formula; symmetry; case; theory; max. long-lived d moment (PM state) [μ_B]; max. instantaneous d moment [μ_B]; effective mass enhancement
layered perovskite Sr2RuO4; I4/mmm, no. 139; (001) face, 6.3 Å film; PBEsol+DMFT; 0.965; 1.774; 2.094